r2SCAN meta-GGA gives Mg3Zn7Al2 (R-3m) an energy of formation of -0.1 eV/atom.
r2SCAN meta-GGA predicts that Rh12GaB6 (Im-3, #204) has a magnetisation of 0.12 T and a spin polarisation at Fermi level of 2 %.
r2SCAN meta-GGA predicts that Fe5Co3 (I4/mmm) has a magnetisation of 2.44 T and a spin polarisation at Fermi level of 8 %.
r2SCAN meta-GGA predicts that Ta4MnNi (I422, #97) has a unscreened plasma energy of free electrons of 2.96 eV, a least unscreened plasma energy over polarisations of 2.83 eV, a lowest plasmon of 20.19 eV, a plasmonic quality −ε1/ε2 at 633 nm of 0.09, a sunlight absorbed by an opaque piece of 38 % and a daylight through a 10 nm film of 18 %.